Mn3Co3S8 [R-3m], (0001)-plane biaxial strain: +2.4%
functional: BLYP
magnetic moment: 0.4 μB per atom

VFe2NiP2 [Pmc2_1]
functional: GGA-PBE
magnetic moment: 0.0 μB per atom